First-principles data

When a single Mo adatom on α-cristobalite SiO2(101) with 4.9 Si-H per nm² (unreacted with the surface) is calculated with rev-vdW-DF2 (remark: the same calculation in r2SCAN+rVV10 missed its lab check; rests on an intact structure that is metastable against reacting with the surface), the binding energy against the free atom (positive if bound) is 0.22 eV. We ran r²SCAN+rVV10 on one molybdenum atom on free-standing monolayer 1H-WSe2 with oxygen in place of one selenium of the upper face (where it lands from above) and found that its Bader charge of Mo is 0.42 e, its Hirshfeld moment of Mo is 5.03 μB, its net spin moment is 6 μB, its shortest Mo-O distance is 2.42 Å, its shortest Mo-Se distance is 2.98 Å and its shortest Mo-W distance is 3.48 Å. When F interstitial in 1:3:2 (In:Ga:Zn) amorphous In-Ga-Zn oxide (at a site where it rests at charge -1 as a fluoride ion, with F bonded to Zn at 2.04 Å, In at 2.22 Å, In at 2.23 Å, Fermi level at the conduction band minimum, against ½F2) is calculated with HSE06 (relaxed in HSE06) (remark: a learned potential made the glass; not checked against measurements; one site in one model), the formation energy (charge -1) is -3.48 eV. We ran r²SCAN+rVV10 on an O atom (bonded to H and C; donating an H bond to O) of intact adsorbed acetylacetone (enol) on beta-Si3N4 (0001) (clean surface) (coverage 0.67 per nm²) (remark: the surface is metastable, as it has a lower form; at best metastable, as a reacted form is lower) and found that its bond length O-H is 1.03 Å, its bond length O-C is 1.28 Å, its hydrogen-bond length from H to its acceptor (donated to O) is 1.50 Å and its height above the adsorbate-free surface's top heavy atom is 2.1 Å. When the Ta/o-HfO2/Ta stack in short circuit ((001)-oriented Pca2_1 film, (110)-oriented metal) (8 cation planes thick, bcc Ta strained to fit the film, abrupt single-domain model, polarization counted from cubic fluorite, planes counted from the interface that the polarization points away from) is calculated with r²SCAN+rVV10 (remark: not checked against measurements), the mean cation Bader charge in cation plane 7 is 2.65 e and the mean cation Bader charge in cation plane 8 is 2.21 e. When Ti at an interstitial site in wurtzite GaN [P6_3mc] (charge +3, spin 1/2, about Cs symmetry, nucleus: Ga with 4 N at 1.83 to 2.21 Å, 1 Ti at 2.46 Å and 3 Ga at 2.63 to 2.72 Å, 2.46 Å from the atom with the most spin) is calculated with DD-PBE0 on HSE06 geometries (remark: the isotropic part lacks core polarization), the isotropic ⁶⁹Ga hyperfine coupling a is -23.7 MHz and the axial ⁶⁹Ga hyperfine coupling b (A∥ = a + 2b) is 13.1 MHz. We ran HSE06 on r²SCAN geometries on an O atom (bonded to 1 In, 1 Ga and 2 Zn; 3.64 Å from the defect) at an O vacancy holding two H (charge +2; as one H on metal and a hydroxyl; the missing O was bonded to 4 In; nearest metals In at 2.0 Å, In at 2.2 Å, In at 2.3 Å, In at 2.5 Å and Ga at 3.5 Å) in amorphous mixed oxide of indium, gallium and zinc in the atomic proportions 3:1:2 (remark: such values missed their lab check; a learned potential made the glass; includes a lasting rearrangement of the glass) and found that its quadrupole coupling C_Q of ¹⁷O is -2.17 MHz. We ran PBE0-D3(BJ) on r²SCAN+rVV10 geometries on the reaction Sc-O + H2O → Sc-OH + H-O of one molecule with one Sc-O bond in glassy Sc2O3 (mean over 3 typical bonds) (remark: the same calculation in r2SCAN+rVV10 missed its lab check on reaction energies; a learned potential made the glass; the search is unsure in glasses with a metal; many such bonds gave no path; at some sites the attacked bond doesn't fully break) and found that its reaction energy (from the free gas and the empty glass, negative if favourable) is 1.05 eV. When an ordered monolayer of the carboxylic acid C19H38O2 (R-COOH → RCOO* + ½ H2, R = octadecyl) on clean iridium (111) surface (4.49 molecules per nm², 2 per cell) is calculated with rev-vdW-DF2 (remark: not checked against measurements; a thicker slab probably binds a little more strongly), the reaction energy per molecule (from the uncoated surface and the gas, negative if favourable) is -2.31 eV and the reaction energy per area (from the uncoated surface and the gas, negative if favourable) is -10.4 eV/nm². We ran transition-state theory on r²SCAN+rVV10 (no better than guessing on published processes) on the initial uptake of bis(ethylcyclopentadienyl)ruthenium after the inhibitor acetic acid (100 Pa; a full layer wherever it stays) on TiN(111), with a full layer of O in the places of the next N, and H on one O in three versus methylated amorphous SiO2 (a model of SiOCH), with 2.8 Si-CH3 and 1.4 OH per nm² (precursor at 10 Pa) (remark: this method missed its lab check on sticking probabilities; first steps on ideal surfaces, not a film's selectivity; one patch of a glass that a learned potential made; the slab may have a lower form; this approach missed its lab check on selectivity; uptake on oxidised TiN is rough) and found that its log10 of the uptake rate on oxidised TiN over that on SiOCH (250 °C) is 9.3 and its log10 of the uptake rate on oxidised TiN over that on SiOCH (350 °C) is 7.0. When the gas-phase reaction HfCl3(acac) → HfCl2(acac) + Cl (acac: acetylacetonato) is calculated with CCSD(T)//PBE0-D3(BJ) (remark: not checked against measurements), the bond dissociation enthalpy at 298 K is 412.1 kJ/mol. When a Ge DB backed by three Ge atoms near the Ge(001)/GeO2 interface (0.9 Å into the Ge from interface 1, total charge 0, reaction: Ge-H + H′2 → Ge-H′ + HH′) is calculated with HISS (remark: one path at one site in one model; not checked against measurements), the energy of the initial state relative to the neutral passivated site alone and H2 in the gas is 0.19 eV, the energy of the transition state relative to the neutral passivated site alone and H2 in the gas is 3.32 eV and the energy of the final state relative to the neutral passivated site alone and H2 in the gas is 0.15 eV.